First-principles data

Compound; Space group; Theory; Exfoliation energy per unit area [meV Å⁻²]
MnAt2; P-3m1; r2SCAN+rVV10; 14.2